With DFT (LDA), we obtain for Sc(Y) (next to 2 B and 4 Se) in Y5BSe4 (I4/m) (1 in 15) a density of states N(E) averaged over approximately EF ± 0.4 eV of 0.347 states/eV per atom.
Calculations on K2CdGeSe4 (I-4) with hybrid DFT (HSE06) yield an a of 7.543 angstrom, a unit-cell edge length c of 8.816 angstrom, a D_calc of 3.834 g cm⁻³, an average nearest-neighbor distance of 2.653 angstrom and a smallest interatomic separation of 2.364 angstrom.
With DFT (PBEsol), we obtain for Mn6Ge2P (P-62m) (remark: doubtful: it relaxed to a cell whose proportions differ from the given one's by over 8%) an E_form of -0.29 eV per atom.
With TM, we obtain for a neutral H vacancy in KCuH2 (I-42d) (32-atom cell) a cell spin magnetic moment of 0.932 Bohr magnetons and a maximum atom-resolved spin moment of 0.068 Bohr magnetons.